According to r2SCAN on r2SCAN+rVV10 geometries, a free-standing (101) film of 6 cation layers cut from tetragonal (P42/nmc) ZrO2 (indexed on a 3.6 × 3.6 × 5.2 Å cell, 1×2 cell, bare, doped with 2 La for Zr and 1 O vacancy per 91 Å² cell, dopants in the outermost cation layer) (remark: the same calculation in r2SCAN+rVV10 missed its lab check; the doped film is only metastable with the dopants in the middle) has a segregation energy from the film's middle (negative if favorable) of -1.698 eV per La.
According to r2SCAN+rVV10, a free-standing (110) film of 6 cation layers cut from rutile (P42/mnm) TiO2 (2×1 cell, bare, doped with 1 La for Ti and 1 interstitial H per 38 Å² cell, dopants in the second cation layer) (remark: this method missed its lab check) has a segregation energy from the film's middle (negative if favorable) of -0.816 eV per La.